Simulation summary

Crystal, Symmetry, Functional, Average volume per atom [Å3/atom]
bismuth scandium indium oxide Bi2ScInO6, R3, DFT-r2SCAN, 14.1
Hg3Sb2S6, C2/m, r2SCAN+rVV10, 26.5
CaPdCd intermetallic, Pnma, DFT-r2SCAN, 22.3
Sc2OS, P6_3/mmc, DFT-r2SCAN, 14.2
bismuth thorium telluride BiThTe, Cmcm, r2SCAN+rVV10, 33.1
LiCu3Be2 intermetallic, P4/mmm, DFT-r2SCAN, 10.6
ScIrGe, P-62m, r2SCAN+rVV10, 16.3
SrCaPd, Pnma, DFT-PBE, 30.2
calcium indium aluminum sulfide CaInAlS4, I-4, DFT-r2SCAN, 23.8
RbAlSn intermetallic, P4/nmm, DFT-r2SCAN, 32.3
ZnGa2AsP2H3Se, Cmc21, DFT-HSE06, 18.5
ThNF, R-3m, DFT-HSE06, 15.6